the reaction Si3H8* + Br* → SiH3SiH2SiH2* + HBr* on Si-terminated Mo3Si(110) precovered with 7.4 Br per nm², 1.35 nm² cell
functional: rev-vdW-DF2
remark: the barrier may be too high, as the path starts above the reactants' lowest state; the layer rearranges into a higher form than its reference, and a lower one may exist
Si-H distance in the transition state (breaking bond): 2.26 Å
H-Br distance in the transition state (forming bond): 1.67 Å
magnitude of the transition state's imaginary frequency (rigid slab): 556 cm-1
net Bader charge on the adsorbate in the transition state: -0.33 e
zero-point correction to the forward barrier: -0.10 eV

aqueous cleavage of the Si-B bond of SiH2(OH)-BH3⁻ (a cluster model of boron-doped silicon) by F⁻ with NH4⁺, 3 more waters included explicitly, 1 mol dm⁻³ etchant with its components already associated, proceeds directly with no adduct
functional: ωB97M-V/SMD//B3LYP-D4
remark: this method missed its lab check; the change with temperature is unreliable
Gibbs energy barrier at 80 °C (largest rise from the reactants or any minimum reached first): 136.0 kJ/mol
log10 of the Eyring rate per bond in s⁻¹ (80 °C, 1 mol/L of preassociated etchant): -7.3